DFT results

GaAlBP3 [Imm2, no. 44] (constrained to the InAlBP3 lattice) was studied in DFT-r2SCAN, where its electron effective mass m* equals 0.37 m0.
Within MS0, GaAl2BN4 [P2/m] is found to have an electron effective mass m* of 0.43 m0.
ordered Ge1.5Si1.5N4 [C2, no. 5] (constrained to the Sn3Si3N8 lattice) was studied in DFT-r2SCAN, where its electron effective mass m* equals 0.24 m0.
Within DFT-r2SCAN, Mg3Zn3S2Se4 [P3m1] (at 1 GPa) is found to have an electron effective mass m* of 0.19 m0.
Sr2SnS3 [C2/c, no. 15] was studied in DFT-PBEsol (remark: doubtful), where its electron effective mass m* equals 0.56 m0.
Within DFT-PBEsol, CsH [Pm-3m, no. 221] is found to have an electron effective mass m* of 0.37 m0.
SnC [R3m, no. 160] was studied in DFT-PBEsol, where its electron effective mass m* equals 0.08 m0.
Within vdW-DF3-opt2, C6H14N2Te10 [P-1, no. 2] is found to have an electron effective mass m* of 0.52 m0.
WSe2 [P-6m2, no. 187] (at 1.5 GPa) was studied in MS-PBEl, where its electron effective mass m* equals 0.50 m0.
Within DFT-HSE06, Rb2SrCdAs2 [P-4m2, no. 115] is found to have an electron effective mass m* of 0.14 m0.
C20H17ClN2O4 [P1, no. 1] (at 4 GPa) was studied in SCAN (remark: doubtful), where its electron effective mass m* equals 4.17 m0.
Within rVV10, ordered Ga0.875Al0.125S [P3m1, no. 156] ((0001)-plane biaxial strain: +2%, cell clamped out of plane) is found to have an electron effective mass m* of 0.18 m0.
SrSiO3 [Pm-3m] (-0.5% biaxial strain in the (001) plane) was studied in DFT-HSE06, where its electron effective mass m* equals 0.33 m0.
Within DFT-r2SCAN, Rb2MgCdF6 [Fm-3m, no. 225] (-2% equibiaxial strain in (001)) is found to have an electron effective mass m* of 0.54 m0.
Within DFT-r2SCAN, CsPbBr3 [P4/mbm] (-1% uniaxial strain along [001]) is found to have an electron effective mass m* of 0.24 m0.
Within DFT-PBEsol, InGa2Al3As6 [P3m1, no. 156] (under uniaxial strain of -0.8% in the [11-20] direction) is found to have an electron effective mass m* of 0.06 m0.
Li2InGaSe2Te2 [P1, no. 1] was studied in DFT-PBEsol, where its electron effective mass m* equals 0.14 m0.
Within DFT-PBEsol, Be2Zn3Te5 [R3m, no. 160] is found to have an electron effective mass m* of 0.43 m0.
Within HLE17, MgCdHg2Te4 [R3m, no. 160] is found to have an electron effective mass m* of 0.06 m0.
Within DFT-PBEsol, pavonite (AgBi3S5) (+3% equibiaxial strain in (100)) (remark: doubtful: the gap is so narrow that the bands may be inverted) is found to have an electron effective mass m* of 0.23 m0.
Within DFT-PBEsol, Ti3Si4C7 [R3m] (+2.4% biaxial strain in the (0001) plane) (remark: doubtful) is found to have an electron effective mass m* of 0.83 m0.
Within GFN1-xTB (tight binding), WMo2Se6 [P-6m2, no. 187] (remark: doubtful: it relaxed to a cell whose proportions differ from the given one's by over 8%) is found to have an electron effective mass m* of 1.12 m0.
Cu2CdGeS3Se [Cm, no. 8] was studied in DFT-r2SCAN, where its electron effective mass m* equals 0.11 m0.
hcp Ar [P63/mmc] was studied in r²SCAN+rVV10, where its electron effective mass m* equals 0.54 m0. Experiment gives Ar (solid, Fm-3m) an electron mass of 0.5 m_e (from Wannier series of Xe impurity, impurity exciton spectra).
Within rVV10, C18H4Br4N4S4 [P-1, no. 2] (at 2 GPa) (remark: doubtful) is found to have an electron effective mass m* of 0.89 m0.
Within vdW-DF-cx, N [Immm] (at 1.5 GPa) is found to have an electron effective mass m* of 1.94 m0.
GeBi2Te4 [R-3m, no. 166] (under uniaxial strain of -1.2% in the [11-20] direction) was studied in DFT (LDA), where its electron effective mass m* equals 0.09 m0.
Hf3S5Se [Cm] was studied in r²SCAN+D3(BJ) (remark: doubtful), where its electron effective mass m* equals 0.60 m0.
tetragonal scheelite BiVO4 [I4_1/a, no. 88] ((001)-plane biaxial strain: +1.6%, cell clamped out of plane) was studied in DFT-r2SCAN, where its electron effective mass m* equals 1.18 m0.
Be2Si2PAs3 [C2, no. 5] was studied in TPSS, where its electron effective mass m* equals 0.37 m0.
Within r²SCAN+D3(BJ), C9H8BrNS [P-1, no. 2] (remark: doubtful) is found to have an electron effective mass m* of 3.54 m0.
HfZr2Se6 [P-31c] was studied in HLE17, where its electron effective mass m* equals 0.61 m0.